First-principles data

| Crystal | Symmetry | System | Method | Remark | Hole mass (harmonic mean over directions) [m_e] |
|---|---|---|---|---|---|
| NbTaY₂O₈ | P2, No. 3 | at 8 GPa | LDA | - | 1.797 |
| Sr2ZrTiO6 | P4/mmm | at 6 GPa | WC | doubtful | 1.235 |